Computed values

formula	symmetry	case	method	remark	result
niobium indium carbide	R3m, no. 160	-	LDA	-	N(E) within ~0.4 eV of EF 0.403 states/eV per atom
Zr3C2As	P63/mmc, no. 194	-	PET-OMat-S (machine-learned potential)	-	bulk modulus B 174 GPa
HgSnCl6	R-3, no. 148	-	HSE06	-	lowest zone-center optical phonon frequency (negative if imaginary) 37.79 cm^-1
CoCuAl2	Pmc21	-	optPBE-vdW	-	ΔEf -0.3 eV atom⁻¹
CdSn2O5	Cmcm, no. 63	-	PBEsol	-	shear modulus (VRH average) 42.11 GPa; Hill Young's modulus EH 115.1 GPa; isotropic Poisson ratio (VRH) 0.367; aggregate compressional wave velocity VP 5.635 km/s; polycrystalline shear wave velocity 2.582 km/s
Be2Sn2P3As	C2, no. 5	(001) biaxial strain, ε = -1.2%	HSE06	-	theoretical smallest direct gap 1.614 eV
CaSnP2	I-42d, no. 122	-	LDA	without LO-TO splitting	maximum zone-center phonon frequency (no LO-TO splitting) 358 cm^-1
Mg2In2I3BrCl2	Fmmm, no. 69	-	HSE06	-	largest normal-mode wavenumber at the simulation cell's Brillouin-zone center 331.7 cm^-1
Al2Ga3P3Se3	Pm, no. 6	-	MACE-MPA-0 (machine-learned potential)	-	shear modulus (VRH average) 29.71 GPa; Hill Young's modulus EH 75.54 GPa; largest normal-mode wavenumber at the simulation cell's Brillouin-zone center 415.5 cm^-1; energy relative to the composition-weighted average of Ga5P3Se3 and Al5P3Se3 in their Pmm2 forms -4.222 meV atom⁻¹; isotropic Poisson ratio (VRH) 0.271; aggregate compressional wave velocity VP 4.934 km/s
Na2BaSnCl6	R3	-	PBEsol	-	volume 29 Å³ per atom
In3AlSb4	Pm, no. 6	at the lattice parameters of Ga3AlSb4	HSE06	-	theoretical smallest direct gap 1.260 eV
LaYTa2O8	P2, no. 3	(001) biaxial strain, ε = +2.4%	r²SCAN+D3(BJ)	-	ε∞ (isotropic average) 4.290; long-wavelength index of refraction (isotropic average) 2.071
PbHgS2	Pmc21	-	PBEsol	-	electron band mass 0.46 m_e
Sr2RuGa	R3m, no. 160	-	r2SCAN	doubtful	average electron speed at the Fermi level 3.427 10⁵ m/s
MgS	I-4m2	on the lattice of MnS	PBEsol	-	largest normal-mode wavenumber at the simulation cell's Brillouin-zone center 442.0 cm^-1
MoPdNi2Ge2	P4mm	-	HSE06	-	N(E) within ~0.2 eV of EF 0.495 states/eV per atom